Relaxed structures from a DFT study of the As vacancy at the Ga core of the Lomer edge dislocation in GaAs (F-43m)

They can include metastable forms and reference structures, such as a clean host or a free molecule. Learned potentials proposed many of the starting structures, and made any amorphous part.

The defect in the dipole's cell (As279Ga280, charge +3), relaxed in r2SCAN:
559
Lattice="19.9079 -20.1493 -2.0116 19.9108 20.1493 1.9971 0 0 16.0337" pbc="T T T"
Ga 19.959 -18.002 -0.009
As 22.055 -16.565 -0.01
As 18.08 -16.509 -0.009
Ga 24.437 -12.278 -0.009
Ga 20.443 -12.247 -0.009
Ga 16.546 -12.136 -0.008
Ga 12.633 -11.982 -0.007
As 26.512 -10.876 -0.009
As 22.454 -10.809 -0.009
As 10.616 -10.677 -0.005
As 14.633 -10.67 -0.007
As 18.531 -10.748 -0.007
Ga 8.605 -6.709 -0.049
Ga 12.532 -6.633 0.022
Ga 16.47 -6.547 0.003
Ga 20.356 -6.469 -0.005
Ga 24.374 -6.463 -0.008
Ga 28.471 -6.372 -0.009
Ga 32.592 -6.373 -0.009
As 10.538 -5.314 0.048
As 6.763 -5.197 0.044
As 14.458 -5.206 0.01
As 18.33 -5.025 -0.003
As 22.304 -5.021 -0.007
As 26.353 -4.972 -0.01
As 34.708 -4.972 -0.012
As 30.531 -4.853 -0.011
Ga 11.867 -1.249 -0.008
Ga 5.555 -0.856 0.01
Ga 15.653 -0.816 -0.006
Ga 1.561 -0.744 0.004
Ga 19.675 -0.743 -0.006
Ga 23.725 -0.701 -0.008
Ga 37.34 -0.698 -0.013
Ga 27.824 -0.624 -0.009
Ga 33.244 -0.621 -0.012
As 19.572 -19.409 1.99
Ga 18.296 -15.093 1.994
Ga 22.264 -15.14 1.994
As 20.332 -13.67 1.994
As 24.352 -13.735 1.994
As 16.477 -13.513 1.995
Ga 18.528 -9.355 1.995
Ga 22.455 -9.363 1.995
Ga 26.502 -9.385 1.995
Ga 30.529 -9.391 1.995
Ga 10.595 -9.335 1.997
Ga 14.615 -9.324 1.994
As 8.601 -8.006 2.001
As 12.604 -8.01 1.997
As 16.567 -7.925 1.997
As 20.465 -7.894 1.996
As 24.461 -7.923 1.995
As 28.513 -7.869 1.995
Ga 9.992 -3.91 1.999
Ga 7.406 -3.812 2.002
Ga 14.158 -3.844 1.999
Ga 18.061 -3.617 1.996
Ga 22.094 -3.593 1.996
Ga 26.213 -3.52 1.995
Ga 34.864 -3.52 1.992
Ga 30.538 -3.364 1.994
As 12.065 -2.592 2.006
As 5.464 -2.292 2.003
As 15.949 -2.226 2
As 19.978 -2.152 1.998
As 24.033 -2.119 1.996
As 37.05 -2.121 1.99
As 28.221 -2.026 1.994
As 32.852 -2.025 1.992
Ga 13.028 1.928 2.005
Ga 8.233 1.955 2.003
Ga 4.067 2.1 2.003
Ga 17.163 2.098 2.002
Ga 21.185 2.14 1.998
Ga 25.132 2.2 1.996
Ga 35.932 2.205 1.989
Ga 28.799 2.678 1.992
Ga 32.265 2.68 1.991
As 10.626 3.133 2.003
As 6.258 3.47 2.002
As 14.983 3.468 2.006
As 19.092 3.577 2.003
As 23.069 3.63 2
As 26.774 3.928 1.993
As 34.289 3.932 1.99
As 30.53 4.277 1.991
Ga 8.605 7.736 2.002
Ga 12.632 7.732 2.003
Ga 16.705 7.865 2.003
Ga 20.697 7.894 2.002
Ga 24.59 8 1.997
Ga 28.509 8.164 1.99
As 10.619 9.254 2.002
As 14.633 9.269 2.002
As 18.688 9.332 2.003
As 22.61 9.392 2
As 26.504 9.466 1.996
Ga 24.667 13.604 2.018
Ga 16.778 13.685 2.003
Ga 20.788 13.678 2.006
As 18.845 15.128 2.001
As 22.813 15.12 2.004
Ga 19.958 -18.007 3.996
As 22.056 -16.572 3.992
As 18.08 -16.512 3.996
Ga 24.436 -12.279 3.998
Ga 20.443 -12.247 3.998
Ga 16.546 -12.136 3.999
Ga 12.633 -11.982 3.998
As 26.511 -10.876 3.999
As 22.454 -10.809 3.998
As 10.616 -10.678 4
As 14.633 -10.67 3.998
As 18.53 -10.748 3.999
Ga 8.604 -6.709 4.049
Ga 12.533 -6.633 3.97
Ga 16.47 -6.547 3.989
Ga 20.356 -6.47 3.997
Ga 24.374 -6.464 3.998
Ga 28.471 -6.373 3.998
Ga 32.592 -6.373 3.997
As 10.538 -5.315 3.956
As 6.763 -5.196 3.961
As 14.458 -5.207 3.991
As 18.33 -5.026 3.997
As 22.304 -5.021 3.999
As 26.353 -4.972 3.999
As 34.708 -4.972 3.997
As 30.531 -4.853 3.999
Ga 11.864 -1.25 4.017
Ga 5.556 -0.856 3.996
Ga 15.654 -0.817 4.005
Ga 1.561 -0.745 4.003
Ga 19.676 -0.743 4.001
Ga 23.725 -0.701 3.999
Ga 37.34 -0.698 3.992
Ga 27.824 -0.624 3.998
Ga 33.244 -0.621 3.995
As 7.718 0.54 3.981
As 13.475 0.538 4.006
As 3.7 0.68 3.994
As 17.54 0.69 4.004
As 21.578 0.74 4.002
As 25.622 0.813 4
As 35.442 0.816 3.991
As 29.288 1.341 3.996
As 31.776 1.342 3.995
Ga 10.616 4.662 4.014
Ga 6.413 4.922 4.004
Ga 14.82 4.914 4.011
Ga 18.875 5.003 4.007
Ga 22.846 5.045 4.003
Ga 26.681 5.299 3.997
Ga 34.379 5.303 3.993
Ga 30.53 5.574 3.995
As 8.584 6.228 4.007
As 12.651 6.224 4.008
As 16.791 6.407 4.009
As 20.812 6.469 4.007
As 24.667 6.624 4.001
As 28.519 6.834 3.996
As 32.54 6.835 3.993
Ga 14.646 10.762 4.006
Ga 18.688 10.78 4.006
Ga 22.61 10.786 4.004
Ga 26.513 10.811 3.999
As 16.685 12.222 4.005
As 20.676 12.248 4.004
As 24.569 12.214 4.002
As 12.636 12.279 4.006
Ga 23.174 16.519 4.002
Ga 19.091 16.558 4.002
As 21.237 17.983 4
Ga 9.477 -1.018 4.336
As 19.554 -19.399 6.004
Ga 18.296 -15.095 6.001
Ga 22.263 -15.144 5.999
As 20.333 -13.673 6
As 24.351 -13.738 5.999
As 16.478 -13.514 6.002
Ga 18.526 -9.352 5.999
Ga 22.455 -9.364 6.002
Ga 26.502 -9.386 6.003
Ga 30.528 -9.391 6.003
Ga 10.616 -9.347 6.009
Ga 14.608 -9.31 5.99
As 8.604 -8.049 6.034
As 12.598 -7.986 5.982
As 16.565 -7.918 5.996
As 20.465 -7.893 6.001
As 24.461 -7.924 6.002
As 28.513 -7.869 6.003
Ga 10.579 -4.054 5.998
Ga 6.795 -3.889 5.993
Ga 14.368 -3.867 6.005
Ga 18.148 -3.623 6.005
Ga 22.127 -3.595 6.004
Ga 26.224 -3.519 6.003
Ga 34.837 -3.518 6.001
Ga 30.534 -3.36 6.002
As 12.411 -2.529 6.025
As 5.106 -2.213 6.015
As 16.093 -2.209 6.008
As 20.038 -2.145 6.005
As 24.055 -2.117 6.003
As 36.998 -2.115 5.997
As 28.226 -2.024 6.002
As 32.834 -2.022 5.999
Ga 8.198 1.928 6.03
Ga 13.023 1.915 6.021
Ga 4.065 2.086 6.005
Ga 17.163 2.094 6.01
Ga 21.185 2.139 6.006
Ga 25.132 2.199 6.004
Ga 35.931 2.204 5.995
Ga 28.798 2.678 6
Ga 32.265 2.68 5.999
As 10.614 3.121 6.014
As 6.25 3.467 6.002
As 14.978 3.46 6.013
As 19.091 3.575 6.011
As 23.068 3.63 6.008
As 26.773 3.929 6.002
As 34.288 3.931 5.997
As 30.53 4.277 5.999
Ga 8.603 7.734 6.012
Ga 12.633 7.732 6.013
Ga 16.705 7.865 6.012
Ga 20.697 7.894 6.011
Ga 24.59 8 6.004
Ga 28.509 8.164 6.001
As 10.619 9.253 6.011
As 14.633 9.269 6.01
As 18.689 9.332 6.011
As 22.611 9.392 6.008
As 26.504 9.466 6.003
Ga 24.668 13.604 5.985
Ga 16.778 13.685 6.006
Ga 20.789 13.678 6.001
As 18.845 15.128 6.004
As 22.814 15.12 5.999
As 8.755 -2.535 6.059
Ga 19.949 -17.999 8.009
As 22.043 -16.56 8.008
As 18.073 -16.505 8.009
Ga 24.437 -12.284 8.007
Ga 20.444 -12.249 8.005
Ga 16.545 -12.133 8.003
Ga 12.64 -11.984 8.009
As 26.511 -10.878 8.007
As 22.456 -10.812 8.006
As 10.622 -10.682 8.014
As 14.633 -10.662 7.998
As 18.532 -10.747 8.004
Ga 8.615 -6.684 8.015
Ga 12.588 -6.678 8.005
Ga 16.499 -6.562 8.007
Ga 20.372 -6.476 8.008
Ga 24.381 -6.466 8.007
Ga 28.473 -6.373 8.007
Ga 32.586 -6.373 8.006
As 10.606 -5.368 8.013
As 6.718 -5.228 8.013
As 14.499 -5.224 8.012
As 18.355 -5.033 8.009
As 22.318 -5.024 8.008
As 26.358 -4.972 8.007
As 34.698 -4.973 8.005
As 30.529 -4.852 8.006
Ga 9.391 -1.215 8.05
Ga 11.82 -1.235 8.027
Ga 5.538 -0.822 8.019
Ga 15.669 -0.821 8.013
Ga 1.534 -0.742 8.016
Ga 19.689 -0.743 8.01
Ga 23.733 -0.701 8.008
Ga 37.324 -0.698 8.002
Ga 27.827 -0.623 8.007
Ga 33.236 -0.621 8.004
As 7.738 0.536 8.021
As 13.477 0.525 8.021
As 3.672 0.699 8.016
As 17.552 0.693 8.015
As 21.587 0.743 8.011
As 25.626 0.815 8.009
As 35.432 0.82 8.001
As 29.288 1.343 8.005
As 31.775 1.345 8.004
Ga 10.615 4.654 8.021
Ga 6.411 4.917 8.013
Ga 14.819 4.91 8.017
Ga 18.875 5.002 8.014
Ga 22.846 5.044 8.011
Ga 26.68 5.299 8.006
Ga 34.379 5.304 8
Ga 30.531 5.574 8.004
As 8.583 6.224 8.014
As 12.65 6.221 8.015
As 16.79 6.405 8.016
As 20.811 6.468 8.015
As 24.666 6.625 8.009
As 28.519 6.833 8.005
As 32.54 6.837 8.001
Ga 14.646 10.763 8.013
Ga 18.69 10.783 8.012
Ga 22.616 10.795 8.005
Ga 26.496 10.799 8.013
As 16.686 12.224 8.011
As 24.575 12.23 7.996
As 12.636 12.28 8.013
As 20.677 12.252 8.007
Ga 22.97 16.52 8.011
Ga 19.014 16.555 8.011
As 21.094 18.006 8.007
As 19.553 -19.4 10.013
Ga 18.293 -15.088 10.014
Ga 22.262 -15.142 10.016
As 20.331 -13.668 10.014
As 24.35 -13.737 10.015
As 16.475 -13.505 10.014
Ga 18.536 -9.359 10.012
Ga 22.46 -9.367 10.011
Ga 26.504 -9.387 10.011
Ga 30.528 -9.391 10.01
Ga 10.613 -9.337 10.013
Ga 14.629 -9.331 10.011
As 8.604 -8.022 10.018
As 12.623 -8.015 10.014
As 16.579 -7.928 10.013
As 20.473 -7.897 10.012
As 24.465 -7.925 10.011
As 28.513 -7.869 10.011
Ga 10.595 -4.038 10.016
Ga 6.817 -3.868 10.02
Ga 14.378 -3.866 10.015
Ga 18.158 -3.625 10.013
Ga 22.134 -3.596 10.012
Ga 26.227 -3.52 10.011
Ga 34.832 -3.519 10.009
Ga 30.533 -3.36 10.01
As 8.774 -2.526 10.018
As 12.429 -2.522 10.025
As 5.106 -2.214 10.02
As 16.105 -2.211 10.017
As 20.046 -2.145 10.015
As 24.06 -2.117 10.013
As 36.992 -2.115 10.007
As 28.227 -2.023 10.011
As 32.831 -2.022 10.008
Ga 8.185 1.932 10.02
Ga 13.028 1.917 10.021
Ga 4.052 2.104 10.02
Ga 17.167 2.097 10.018
Ga 21.188 2.14 10.015
Ga 25.132 2.2 10.014
Ga 35.927 2.206 10.005
Ga 28.798 2.679 10.009
Ga 32.264 2.681 10.008
As 10.613 3.117 10.02
As 6.24 3.476 10.019
As 14.983 3.462 10.023
As 19.094 3.578 10.021
As 23.07 3.631 10.017
As 26.773 3.929 10.011
As 34.287 3.934 10.006
As 30.53 4.278 10.008
Ga 8.602 7.732 10.018
Ga 12.633 7.731 10.018
Ga 16.705 7.864 10.019
Ga 20.698 7.897 10.016
Ga 24.586 7.997 10.015
Ga 28.51 8.165 10.009
As 10.618 9.252 10.018
As 14.632 9.269 10.018
As 18.687 9.333 10.017
As 22.611 9.397 10.011
As 26.5 9.46 10.017
Ga 24.631 13.579 10.013
Ga 16.765 13.682 10.017
Ga 20.767 13.669 10.016
As 18.824 15.123 10.015
As 22.78 15.109 10.014
Ga 19.957 -18.005 12.02
As 22.056 -16.57 12.022
As 18.08 -16.509 12.017
Ga 24.436 -12.278 12.017
Ga 20.442 -12.244 12.019
Ga 16.544 -12.13 12.022
Ga 12.64 -11.983 12.015
As 26.512 -10.876 12.016
As 22.454 -10.808 12.018
As 10.622 -10.681 12.014
As 14.632 -10.66 12.027
As 18.53 -10.744 12.021
Ga 8.615 -6.684 12.018
Ga 12.588 -6.678 12.019
Ga 16.498 -6.563 12.018
Ga 20.372 -6.476 12.017
Ga 24.381 -6.466 12.016
Ga 28.472 -6.373 12.015
Ga 32.586 -6.373 12.014
As 10.607 -5.367 12.023
As 6.718 -5.228 12.026
As 14.499 -5.223 12.022
As 18.354 -5.033 12.018
As 22.317 -5.024 12.017
As 26.358 -4.972 12.016
As 34.698 -4.973 12.014
As 30.529 -4.852 12.015
Ga 9.389 -1.216 11.987
Ga 11.819 -1.233 12.017
Ga 5.537 -0.822 12.021
Ga 15.668 -0.82 12.019
Ga 1.534 -0.743 12.025
Ga 19.689 -0.743 12.018
Ga 23.732 -0.701 12.017
Ga 37.324 -0.698 12.011
Ga 27.827 -0.623 12.016
Ga 33.236 -0.621 12.013
As 7.737 0.536 12.018
As 13.476 0.526 12.026
As 3.672 0.699 12.023
As 17.551 0.692 12.024
As 21.586 0.743 12.021
As 25.626 0.815 12.018
As 35.432 0.82 12.011
As 29.288 1.343 12.013
As 31.775 1.345 12.013
Ga 10.615 4.656 12.018
Ga 6.411 4.917 12.025
Ga 14.82 4.912 12.024
Ga 18.876 5.005 12.024
Ga 22.844 5.043 12.021
Ga 26.681 5.299 12.015
Ga 34.382 5.302 12.011
Ga 30.532 5.575 12.013
As 8.583 6.225 12.024
As 12.651 6.222 12.023
As 16.79 6.407 12.026
As 20.813 6.473 12.024
As 24.663 6.621 12.018
As 28.52 6.834 12.013
As 32.544 6.834 12.01
Ga 14.642 10.761 12.022
Ga 18.682 10.779 12.023
Ga 22.602 10.783 12.02
Ga 26.501 10.81 12.016
As 16.679 12.221 12.021
As 20.667 12.246 12.02
As 24.558 12.214 12.019
As 12.633 12.279 12.022
Ga 22.966 16.519 12.019
Ga 19.007 16.552 12.019
As 21.088 18.004 12.017
As 19.572 -19.408 14.026
Ga 18.296 -15.093 14.021
Ga 22.264 -15.139 14.021
As 20.333 -13.67 14.021
As 24.352 -13.735 14.021
As 16.478 -13.513 14.022
Ga 18.525 -9.35 14.026
Ga 22.454 -9.362 14.022
Ga 26.502 -9.385 14.021
Ga 30.529 -9.39 14.02
Ga 10.616 -9.347 14.018
Ga 14.607 -9.309 14.033
As 8.605 -8.049 14.003
As 12.598 -7.985 14.046
As 16.564 -7.917 14.031
As 20.464 -7.892 14.024
As 24.461 -7.923 14.021
As 28.513 -7.868 14.02
Ga 10.579 -4.054 14.035
Ga 6.796 -3.889 14.047
Ga 14.367 -3.868 14.025
Ga 18.146 -3.623 14.02
Ga 22.127 -3.595 14.021
Ga 26.224 -3.519 14.02
Ga 34.837 -3.518 14.017
Ga 30.533 -3.36 14.019
As 8.756 -2.534 13.98
As 12.411 -2.529 14.023
As 5.106 -2.213 14.024
As 16.092 -2.208 14.026
As 20.037 -2.145 14.024
As 24.055 -2.117 14.022
As 36.998 -2.115 14.017
As 28.225 -2.024 14.02
As 32.834 -2.022 14.018
Ga 8.198 1.927 14.009
Ga 13.023 1.918 14.02
Ga 4.065 2.087 14.034
Ga 17.163 2.095 14.026
Ga 21.185 2.139 14.025
Ga 25.131 2.199 14.022
Ga 35.931 2.204 14.016
Ga 28.798 2.678 14.018
Ga 32.266 2.68 14.017
As 10.614 3.122 14.025
As 6.25 3.467 14.036
As 14.979 3.461 14.032
As 19.091 3.576 14.029
As 23.068 3.63 14.027
As 26.773 3.929 14.019
As 34.289 3.932 14.017
As 30.531 4.277 14.017
Ga 8.603 7.735 14.026
Ga 12.633 7.733 14.026
Ga 16.706 7.867 14.029
Ga 20.698 7.898 14.03
Ga 24.586 7.997 14.02
Ga 28.51 8.165 14.017
As 10.619 9.254 14.027
As 14.633 9.271 14.028
As 18.688 9.334 14.03
As 22.611 9.397 14.03
As 26.5 9.461 14.016
Ga 24.632 13.58 14.025
Ga 16.765 13.682 14.026
Ga 20.766 13.669 14.024
As 18.824 15.123 14.024
As 22.78 15.109 14.023
Ga 9.48 -1.015 15.701
As 13.475 0.542 16.04
As 3.7 0.681 16.045
As 17.54 0.691 16.034
As 21.577 0.74 16.03
As 25.622 0.813 16.027
As 35.442 0.816 16.02
As 29.288 1.341 16.021
As 31.777 1.342 16.021
Ga 10.616 4.662 16.025
Ga 6.414 4.922 16.035
Ga 14.82 4.915 16.031
Ga 18.875 5.003 16.032
Ga 22.846 5.045 16.029
Ga 26.681 5.299 16.023
Ga 34.379 5.304 16.02
Ga 30.531 5.574 16.02
As 8.584 6.228 16.031
As 12.651 6.224 16.031
As 16.79 6.407 16.034
As 20.812 6.469 16.032
As 24.666 6.625 16.027
As 28.52 6.833 16.021
As 32.54 6.837 16.019
Ga 14.646 10.763 16.032
Ga 18.69 10.783 16.034
Ga 22.616 10.796 16.036
Ga 26.497 10.799 16.019
As 16.685 12.224 16.032
As 24.575 12.23 16.041
As 12.636 12.28 16.031
As 20.677 12.253 16.034
Ga 22.97 16.52 16.026
Ga 19.014 16.554 16.027
As 21.094 18.005 16.028
As 7.718 0.54 16.06
